First-principles data

hydrolytic scission of the Si–N linkage of Si(OH)3-N(SiH3)2, a molecular model of silicon nitride, facilitated by 1,2-diaminoethane in aqueous medium, plus 3 explicit H2O, etchant conc. 1 M, proceeding associatively by ωB97M-V/C-PCM//B3LYP-D4 (remark: this method missed its lab check; in ωB97M-V/SMD it lies below a neighboring minimum, so is no barrier from that side) => ΔG‡ for Si-N cleavage with H transfer via TS3 measured from the separated reactants at 25 °C 47.1 kJ mol⁻¹
amorphous Al2O3 with 7.2 OH/nm², HfCl4 adsorbed on a full inhibitor layer of acetic acid (bound by AcOH + OH* → C2H3O2* + H2O; 5.4 per nm²), A = 1.11 nm² per cell by r2SCAN+rVV10 (remark: one patch of a glass that a learned potential made; the reference layer relaxed to a lower form; the slab has a lower form) => nearest-neighbor distance from the molecule's Hf to inhibitor O 2.19 Å, elevation of the precursor's Hf above the highest non-hydrogen atom of the undisturbed layer 1.0 Å, net molecular charge in the adsorbed state (Bader partitioning) -0.09 e
SiH4* decomposition to SiH3* and H* on the (111) face of rhodium carrying 1.3 acetylacetonate groups per square nanometer, 1.57 nm² cell, acac: acetylacetonate by RPBE//rev-vdW-DF2 (remark: a bond is so stretched that an adsorbate may be little more than its pieces; an adsorbed state may be short-lived; the path may rise further; only an estimate, as no saddle converged; further bonds break past the saddle) => reverse barrier height, E_b,rev, from products at infinite separation on the surface 2.01 eV
oxygen vacancy occupied by one hydrogen atom in low-density amorphous InGaZnO4 (ρ = 4.75 g/cm³) by DD-PBE0 (remark: a learned potential made the glass; not checked against measurements) => reaction energy per H for filling the vacancy with H from H2(g), standard deviation over sites (q = 0 empty, q = +1 filled, E_F at CBM) 0.50 eV, reaction energy per H for filling the vacancy with H from H2(g), standard deviation over sites (q = +2 empty, q = +1 filled, E_F at CBM) 0.48 eV